SrRh₃Be₂ [P6/mmm] by r2SCAN meta-GGA => cell volume per atom 15 A^3/atom
Zr₃ON₃I [Cmcm] by r2SCAN meta-GGA => theoretical density 6.01 g/cc, energy relative to the most stable decomposition products 64 meV per atom, cohesive energy 6.50 eV/atom
Ag₂SrSnSe₄ [I222] by HSE06 hybrid DFT => calculated minimum direct energy gap 1.26 eV, theoretical density 5.56 g/cc, energy relative to the most stable decomposition products 10 meV per atom
LaPO₄ [I4₁/amd], gap: HSE06, wavelength: 257, thickness: 500 by r2SCAN with independent particles and HSE06's gap => polarization anisotropy of the absorption onset 0.14 eV, optical absorption coefficient α at 257 nm 0.00 per μm, ion-clamped dielectric constant within the independent-particle approximation (IPA) 2.95, ν_d 69.3
KCrSe [Cmcm] by r2SCAN meta-GGA => max. atomic moment 3.79 Bohr magnetons, saturation magnetic polarisation J_s 0.00 T, magnetic energy difference ΔE = E_other − E_FM (lowest-energy other order) -125 meV per magnetic atom
demartinite (K2SiF6) [P63mc] by GGA-PBE => formation energy per atom -3.1 eV/atom; vs lab value: K2SiF6 (Fm-3m): formation enthalpy = -2956 kJ/mol (298 K)
CaAl₂C₂ [P3̄m1] by HSE06 hybrid DFT => cell volume per atom 13 A^3/atom
PdTiF6 [R-3] by r2SCAN meta-GGA => cell volume per atom 14 A^3/atom
Ba₄Fe₄O₁₁ [Amm2] by r2SCAN+U => max. atomic moment 3.78 Bohr magnetons, saturation magnetic polarisation J_s 0.00 T, magnetic energy difference ΔE = E_other − E_FM (lowest-energy other order) -81 meV per magnetic atom
Ba(OH)₂·H₂O [Pmc2₁] by r2SCAN meta-GGA => theoretical density 3.70 g/cc, energy relative to the most stable decomposition products -4 meV per atom, cohesive energy 4.11 eV/atom; vs lab value: Ba(OH)2(H2O)1 (phase not stated): density = 3.74 g/cm³
LaCuP [P63/mmc] by r2SCAN meta-GGA => bulk modulus B 102 GPa
Ta₈HgSe [P4mm], compare: mixture by RPBE against the same mixture => RPBE energy relative to the mixture of competing phases 126 meV per atom
ScZnPS [P6₃mc] by r2SCAN+rVV10 => cell volume per atom 19 A^3/atom
BaMn₃O₄ [I4̄2m] by r2SCAN+U => μ₀M (noncollinearity allowed) 0.16 T, ΔE = E(FM) − E(lowest order, noncollinear included) 102 meV per magnetic atom
Bi₂O₃ [P4₂/mnm] by r2SCAN+rVV10 => theoretical density 9.52 g/cc, energy relative to the most stable decomposition products 87 meV per atom, cohesive energy 3.95 eV/atom; vs lab value: Bi2O3 (P21/c): cohesive energy = 1735.6 kJ/mol, or 3.5977 eV per atom (298 K, enthalpy of atomisation at 298.15 K); Bi2O3 (α (bismite), P21/c): density = 9.371 g/cm³ (298 K, X-ray density)
Tl2ReI6 [Fm-3m] by r2SCAN+rVV10 => calculated minimum direct energy gap 1.09 eV